Computed values

Formula	System	Theory	Remark	log10(k_∞/cm³ molecule⁻¹ s⁻¹) at 100 °C	log10(k_∞/cm³ molecule⁻¹ s⁻¹) at 200 °C	log10(k_∞/cm³ molecule⁻¹ s⁻¹) at 300 °C	log10(k_∞/cm³ molecule⁻¹ s⁻¹) at 400 °C
gas-phase reaction HfI4 + SiF(OSiH3)3 → HfFI3 + SiI(OSiH3)3	second reactant: a molecular model of a fluoride; surface modeled: silica	transition-state theory with Eckart tunneling on ωB97M-V//ωB97X-D3(BJ)	not checked against measurements; another of the model's groups binds in the highest saddle, which may lie too low	-23.3	-21.8	-20.9	-20.2
gas-phase reaction Ru(EtCp)(dmpd) + C6H5OH → Ru(OC6H5)(EtCp) + Hdmpd	second reactant: a molecular model of a phenolic hydroxyl; surface modeled: an oxidised carbon mask, or a resist; Hdmpd: 2,4-dimethyl-1,3-pentadiene, dmpd: 2,4-dimethylpentadienyl	transition-state theory with Eckart tunneling on PBE0-D3(BJ)//ωB97X-D3(BJ)	not checked against measurements; part of the path wasn't followed, so the barrier may be higher	-28.0	-23.8	-22.0	-21.1
the gas-phase silylation Ru(dmpd)2 + SiH4 → Ru(SiH3)(dmpd) + Hdmpd	Hdmpd: 2,4-dimethyl-1,3-pentadiene, dmpd: 2,4-dimethylpentadienyl	transition-state theory with Eckart tunneling on PBE0-D3(BJ)//ωB97X-D3(BJ)	not checked against measurements; in ωB97M-V at 300 °C it's limited by the products' separation, so only an upper bound; part of the path wasn't followed, so the barrier may be higher	-29.8	-24.4	-20.9	-18.5
protonolysis reaction NbF₅ + (CH₃)₂NNH₂ → Nb(CH₃N(CH₃)NH)F₄ + HF in the gas phase	-	transition-state theory with Eckart tunneling on r2SCAN-D4//ωB97X-D3(BJ)	the same calculation in ωB97M-V missed its lab check on rates; the pair may be trapped as a complex	-14.1	-14.3	-14.4	-14.4
gas-phase abstraction reaction of H atoms with VCl₄ to give VCl₃ and HCl	-	transition-state theory with Eckart tunneling on ωB97M-V//ωB97X-D3(BJ)	not checked against measurements	-12.4	-11.9	-11.6	-11.3
Si(CH₃)₄ + HCOOH → Si(CH₃)₃(OCHO) + CH₄ (gas-phase protonolysis)	-	transition-state theory with Eckart tunneling on r2SCAN-D4//ωB97X-D3(BJ)	the same calculation in ωB97M-V missed its lab check on rates	-35.6	-31.2	-28.2	-26.1
gas-phase reaction MoH2Cp2 + HOSiH2OSiH2OH → MoH(OSiH2OSiH2OH)Cp2 + H2	second reactant: a molecular model of a pair of neighbouring silanols; surface modeled: silica	transition-state theory with Eckart tunneling on PW6B95-D3(BJ)//ωB97X-D3(BJ)	not checked against measurements; a proton relay through the neighboring OH wasn't searched, and can be far lower	-35.7	-31.5	-28.8	-26.8
SiF₄ + HCl → SiClF₃ + HF (gas-phase protonolysis)	-	transition-state theory with Eckart tunneling on ωB97M-V//ωB97X-D3(BJ)	this method missed its lab check on rates	-34.3	-29.7	-26.7	-24.5